Simulation summary

formula; symmetry; case; method; result
In5GaAs2Sb4; C2; -; r2SCAN; volume 31.8 Å³ per atom
AgRhS2; P-3m1; -; r2SCAN; mean electron effective mass 0.24 electron masses
Hg2Zn2S3Te; P3m1; -; PBEsol+U; volume 23.8 Å³ per atom
Li2CdSnBr6; R3; +0.75% biaxial strain in the (10-10) plane; GLLB-SC; calculated smallest direct gap 3.914 eV
TaRhNi; P6_3/mmc; -; PET-OMat-S (machine-learned potential); "elastic constant C44 52.84 GPa; Poisson's ratio (Hill average) 0.371; longitudinal speed of sound in a polycrystal 4.967 km/s; transverse speed of sound in a polycrystal 2.247 km/s; elastic Debye temperature 311.9 K"
Mg2Li; C2/c; -; LDA; density of states within about 0.2 eV of the Fermi level 0.445 states/eV per atom
Zr3CN; R-3; -; SevenNet-l3i5 (machine-learned potential); "elastic constant C44 72.23 GPa; Poisson's ratio (Hill average) 0.336; longitudinal speed of sound in a polycrystal 6.464 km/s; transverse speed of sound in a polycrystal 3.212 km/s; elastic Debye temperature 431.7 K"
HfZrGe2O8; Cm; at 5 gigapascals; r2SCAN; volume 11.9 Å³ per atom